HSE06 with spin-orbit coupling where it matters, averaged at 300 K, over all directions run on rhombohedral InGeSe (R-3m, no. 166), carriers: holes finished: mean hole mass in HSE06 = 0.42 mₑ
HSE06 with spin-orbit coupling where it matters, averaged at 300 K run on monoclinic ZrSe₃ (zirconium triselenide) (P2₁/m, no. 11) finished: mean hole mass in HSE06 = 0.54 mₑ
HSE06 with spin-orbit coupling where it matters, averaged at 300 K, over all directions run on tetragonal AgIn₂AsSe₂ (I-4m2, no. 119) finished: mean hole mass in HSE06 = 0.58 mₑ